r2SCAN on r2SCAN+rVV10 geometries predicts that intact adsorbed TiF4 on clean TiN(100) slab (coverage 0.86 per nm²) has an adsorbate-modified work function of 3.39 eV.
r2SCAN on r2SCAN+rVV10 geometries predicts that intact adsorbed tBuOH on pristine ruthenium (0001) substrate (coverage 0.99 per nm²) has an adsorbate-modified work function of 3.83 eV.
r2SCAN on r2SCAN+rVV10 geometries predicts that reacted GeCl4 (split into Ge (on Si) and 4 × Cl (on Ti)) on bare C54-TiSi2(001) (coverage 0.64 per nm²) (remark: the thin slab distorts; the surface is metastable, as it has a lower form; other products may be lower) has an adsorbate-modified work function of 4.80 eV.
r2SCAN on r2SCAN+rVV10 geometries gives intact adsorbed NH on pristine rhodium (111) substrate (coverage 1.01 per nm²) an adsorbate-modified work function of 4.84 eV.
r2SCAN on r2SCAN+rVV10 geometries predicts that intact adsorbed CH2 on pristine molybdenum (110) substrate (coverage 0.89 per nm²) has an adsorbate-modified work function of 4.43 eV.
r2SCAN on r2SCAN+rVV10 geometries predicts that intact adsorbed TaCl5 on pristine cobalt (0001) substrate (coverage 1.19 per nm²) has an adsorbate-modified work function of 5.48 eV.
r2SCAN on r2SCAN+rVV10 geometries predicts that intact adsorbed SiI4 on bare NiSi(010), in the setting Pnma, whose b is the shortest axis (coverage 0.89 per nm²) (remark: the thin slab distorts; the surface is metastable, as it has a lower form; partly dissociated, with a bond stretched by over 18%; at best metastable, as a reacted form is lower) has an adsorbate-modified work function of 4.58 eV.
r2SCAN on r2SCAN+rVV10 geometries gives reacted H2O2 (split into 2 × OH (on Pd)) on pristine palladium (111) substrate (coverage 0.95 per nm²) (remark: other products may be lower) an adsorbate-modified work function of 5.35 eV.